Calculations on a free pair of neutral titanium and palladium atoms (pair potential normalized to the Coulomb repulsion of the bare nuclei, lowest electronic state obtained) with scalar-relativistic r²SCAN (remark: not checked against measurements) yield a screening function χ at an internuclear separation of 0.25 Å of 0.178, a screening function χ at an internuclear separation of 0.3 Å of 0.141, a screening function χ at an internuclear separation of 0.35 Å of 0.110, a screening function χ at an internuclear separation of 0.4 Å of 0.0879, a screening function χ at an internuclear separation of 0.45 Å of 0.0713 and a screening function χ at an internuclear separation of 0.5 Å of 0.0584. Calculations on the gas-phase dissociative electron attachment e⁻ + AlH2(hmds) → AlH2⁻ + hmds (hmds: bis(trimethylsilyl)amido) with PBE0-D3(BJ)//ωB97X-D3(BJ) (remark: not checked against measurements) yield a thermochemical reaction threshold ΔE(0 K) of 3.58 eV.